Simulation summary

formula	symmetry	case	theory	remark	unstable stacking-fault energy, relaxed only along the normal [mJ/m²]
TiN	Fm$\bar{3}$m	γ-line for a rigid shift of 1/2[110] on the (001) plane	RPBE on r²SCAN geometries	not checked against measurements	2074